DFT results

MgPd<sub>7</sub>Sb<sub>2</sub>As<sub>2</sub> in C2/m, (100) surface plane, 8.1 Å film
functional: DFT (PBEsol)
density of states N(E) averaged over approximately E<sub>F</sub> ± 0.2 eV: 0.398 states/eV per atom